Simulation summary

With B2GP-PLYP-D3(BJ)//ωB97X-D3(BJ), we obtain for the gas-phase dissociative electron attachment e⁻ + InEt2(hmds) → InEt2 + hmds⁻ (hmds: bis(trimethylsilyl)amido) (remark: not checked against measurements) a 0 K thermochemical limit for the reaction of 1.19 eV.
With B2GP-PLYP-D3(BJ)//ωB97X-D3(BJ), we obtain for the gas-phase dissociative electron attachment e⁻ + BH3(NMe3) → BH2(NMe3) + H⁻ (remark: not checked against measurements) a 0 K thermochemical limit for the reaction of 3.76 eV.
With LC-ωPBE-D3(BJ)/SMD//B3LYP-D4, we obtain for the aqueous oxidation of the Si-H bond of Si(OSiH3)2(SiH3)-H (a cluster model of silicon's native oxide) by H2O2 (1 M etchant, +3 explicit H2O, multi-step oxidation) (remark: this method missed its lab check; in ωB97M-V/SMD it lies below a neighboring minimum, so is no barrier from that side) a Gibbs free energy difference ΔG at 25 °C of transition state 1 (Si-O formation accompanied by H transfer) with respect to the sum of the isolated reactants of 64.0 kJ/mol.
Calculations on an aluminum-for-tungsten substitution (AlW) in 2H-tungsten disulfide (P63/mmc) with r²SCAN+rVV10 with HSE06 band edges (remark: a charge may not be stable; this method missed its lab check) yield a lowest stable charge state q of -3 e.
With rev-vdW-DF2, we obtain for the cyclo-C(CC)CCCHCHCH adsorption structure on Ru(10-15) (remark: this method missed its lab check) a formation energy relative to CH4(g) and H2(g) of 7.70 eV.
Calculations on the reaction SiH4(g) + H* → SiH3* + H2(g) (exchange with a surface group; the molecule's Si atom gives one of its own H atoms to the leaving group, and takes the surface's) at a surface Ge atom on H-passivated Ge(110) (lateral cell area of 1.36 nm²) with transition-state theory on RPBE//r²SCAN+rVV10 (remark: not checked against measurements; a lower path may exist) yield a common logarithm of the barrier-crossing frequency per free site, in s⁻¹, from the gas at 1 Torr and 300 °C of -14.8, a common logarithm of the barrier-crossing frequency per free site, in s⁻¹, from the gas at 1 Torr and 400 °C of -11.8 and a common logarithm of the barrier-crossing frequency per free site, in s⁻¹, from the gas at 1 Torr and 500 °C of -9.4.
With scalar-relativistic CCSD(T), we obtain for a neutral Cs atom interacting with a neutral Os atom in vacuum (lowest-energy state found, zero impact parameter, as a function of c.m. collision energy) (remark: not checked against measurements) a closest-approach distance at 1000 eV of 0.767 angstrom and a closest-approach distance at 3000 eV of 0.564 angstrom.
With ωB97M-V//ωB97X-D3(BJ), we obtain for the gas-phase EI fragmentation pathway GaH3(AsH3) + e⁻ → GaH2(AsH3) + H⁺ + 2e⁻ (remark: not checked against measurements) a 0 K thermochemical limit for the reaction of 16.90 eV.